First-principles data

Crystal & Symmetry & System & Theory & Remark & Isotropic hyperfine coupling constant a_iso for ¹¹⁵In [MHz] & Anisotropic ¹¹⁵In hyperfine interaction constant b (A∥ = a + 2b) [MHz] \\
\hline
bixbyite In₂O₃ & - & copper substitutional on indium (CuIn), charge 0, spin 1, on the In site with 6 O at a mean 2.18 Å, about S6 symmetry, nucleus: In with 6 O at 2.14 to 2.23 Å, 6.36 Å from the atom with the most spin, mean of 6 alike & DD-PBE0 on HSE06 geometries & the isotropic part lacks core polarization & -1.29 & 0.06 \\
GaInO₄Zn & P2/m, no. 10 & defect pair of a tin substitutional on gallium and an oxygen self-interstitial (Sn_Ga–Oᵢ), Ga and Zn ordered in rows, charge 0, spin 1/2, about C1 symmetry, nucleus: In with 7 O at 2.17 to 2.38 Å, 2.38 Å from the atom with the most spin & DD-PBE0 on HSE06 geometries & this charge is never the stable one; the isotropic part lacks core polarization & -84.1 & -1.92 \\